Calculated properties

Task: estimate the r2SCAN+rVV10 with HSE06 band edges result for Cd on Mg's site in Mg3CdTe4 in P-43m (in the growth that favours it most).
Answer: formation energy with the Fermi level at midgap 0.01 eV

Q: What does r2SCAN+rVV10 with HSE06 band edges give for Br on S's site in AuPS4 in P-1 (site 2i at 0.33 0.97 0.83, in the growth that favours it most)?
A: The formation energy with the Fermi level at midgap is 1.51 eV.

Task: estimate the r2SCAN with HSE06 band edges result for O on S's site in FePS in P21/c (in the growth that favours it most) (remark: further charges may be stable).
Answer: formation energy with the Fermi level at midgap 2.40 eV

Task: estimate the r2SCAN+rVV10 with HSE06 band edges result for substitutional Nd on the Zn site in Zn2TeSe in P3m1, no. 156 (1a site (0, 0, 0), most favorable growth conditions for the defect).
Answer: formation energy with the Fermi level at midgap 0.96 eV

Task: estimate the r2SCAN+rVV10 with HSE06 band edges result for a Sn vacancy in Ag2CdSnSeS3 in Cm, no. 8 (at the chemical potential limit most favorable to the defect).
Answer: formation energy with the Fermi level at midgap 2.65 eV

Task: estimate the r2SCAN+rVV10 with HSE06 band edges result for interstitial H in GeSb4S7 in P21/m (in the growth that favours it most).
Answer: formation energy with the Fermi level at midgap 1.03 eV

Q: What does r2SCAN with HSE06 band edges give for a native Si interstitial in 15R-SiC (at the chemical potential limit most favorable to the defect) (remark: further charges may be stable)?
A: The formation energy with the Fermi level at midgap is 7.77 eV.

Task: estimate the r2SCAN with HSE06 band edges result for C on the Al site in Al4CO4 in Cmc2_1, no. 36 (Wyckoff position 8b at (0.23, 0.34, 0.79), most favourable chemical potential limit for the defect).
Answer: formation energy with the Fermi level at midgap 7.13 eV